r2SCAN+rVV10 run on TlGeON (Pca2₁, no. 29) finished: conduction-band mass along the layers = 0.42 m_0, electron effective mass for density of states calculations = 1.5 m_0, effective density of states in the conduction band at 300 K = 4.5e+19 per cm³, energy offset of the second conduction band from the first = 0.00 eV, hole effective mass = 2.3 m_0, in-plane effective mass of holes = 1.6 m_0
r2SCAN+rVV10 run on ZrSeS (Pmn2₁, no. 31) finished: conduction-band mass along the layers = 0.49 m_0, electron effective mass for density of states calculations = 2.2 m_0, effective density of states in the conduction band at 300 K = 8.1e+19 per cm³, energy offset of the second conduction band from the first = 0.00 eV, hole effective mass = 0.43 m_0, in-plane effective mass of holes = 0.35 m_0